DFT results

Calculations on the initial uptake of tricarbonyl(1,3-cyclohexadiene)ruthenium with no inhibitor on Ru(0001) (bare) vs. β-Si3N4(0001) (OH: 6.0 nm⁻², NH: 6.0 nm⁻²) (10 Pa precursor partial pressure) with transition-state theory on optB88-vdW//r2SCAN+rVV10 (no better than guessing on published processes) (remark: r2SCAN+rVV10 missed its lab check on sticking probabilities; first steps on ideal surfaces, not a film's selectivity; the limits are for a further step that takes 1 s or no time; the slab has a lower form; this approach missed its lab check on selectivity; uptake on Ru(0001) may be too high) yield a lower-bound estimate of the decadic logarithm of the uptake-rate ratio of Ru(0001) to hydroxylated Si3N4 at 150 °C of 10.6, a lower-bound estimate of the decadic logarithm of the uptake-rate ratio of Ru(0001) to hydroxylated Si3N4 at 250 °C of 9.5, a lower-bound estimate of the decadic logarithm of the uptake-rate ratio of Ru(0001) to hydroxylated Si3N4 at 350 °C of 8.7, an upper-bound log₁₀ uptake-rate ratio, Ru(0001)/hydroxylated Si3N4, at 150 °C of 14.0, an upper-bound log₁₀ uptake-rate ratio, Ru(0001)/hydroxylated Si3N4, at 250 °C of 12.3 and an upper-bound log₁₀ uptake-rate ratio, Ru(0001)/hydroxylated Si3N4, at 350 °C of 11.0.